- IrSiS (P2₁): DFT-r2SCAN strongest Raman line 416 cm-1, strongest Raman line percent of area 23, strongest Raman line efficiency 3500 ×10⁻⁹ per cm per sr, total Raman efficiency 15000 ×10⁻⁹ per cm per sr, mean electronic permittivity 14.08
- Ti₃Ni₄Bi₂Sb₂ (I4̄2m), at 300 K: DFT-r2SCAN frequency below which heat is carried (50%) 45 cm-1, frequency below which heat is carried (90%) 101 cm-1
- Zn2SiO5 (Imm2), at 300 K: DFT-r2SCAN frequency below which heat is carried (50%) 46 cm-1, frequency below which heat is carried (90%) 103 cm-1
- weberite-type Ag₂Te₂O₇: HSE06 + spin-orbit coupling undoped conductivity over relaxation time (600 K) 0.025 ×10¹⁸ per Ω m s, undoped conductivity over relaxation time (900 K) 0.35 ×10¹⁸ per Ω m s
- AgCuIn₂Te₂Se₂ (C2): r²SCAN+rVV10 calculated band gap 0.23 eV
- CrN₂ (P6̄m2), mobile holes (h⁺): HSE06 + spin-orbit coupling highest power factor over relaxation time (with a coefficient of at least 100 microvolt per K, 300 K) 4.2 ×10¹⁰ W/(m K² s), highest power factor over relaxation time (with a coefficient of at least 100 microvolt per K, 900 K) 28 ×10¹⁰ W/(m K² s)
- chalcopyrite AgInS2 (I-42d): DFT-r2SCAN mean phonon frequency (Ag) 66 cm-1, mean phonon frequency (In) 123 cm-1, mean phonon frequency (S) 247 cm-1
- CuGaGeTe₄ (I4̄): r²SCAN+rVV10 rms displacement along one axis at 0 K (Cu) 0.051 Å, rms displacement along one axis at 0 K (Ga) 0.046 Å, rms displacement along one axis at 0 K (Ge) 0.043 Å, rms displacement along one axis at 0 K (Te) 0.040 Å